Simulation summary

| Compound | Space group | Case | Theory | Result |
|---|---|---|---|---|
| GaSiCN | P3m1, #156 | - | HSE06 | theoretical energy band gap 4.10 eV |
| LiMgGa10O16 | C2221, #20 | wavelength: 633, thickness: 10 | PBEsol | variation of reflectance R with polarisation at 633 nm 0 points; average 400–700 nm optical absorption per particle volume for a small spherical nanoparticle in water 0.9 μm² per μm³; average 700–1350 nm optical absorption per particle volume for a small spherical nanoparticle in water 19.1 μm² per μm³; ⟨ε_2^inter⟩ (λ = 800–2500 nm) 0.2 |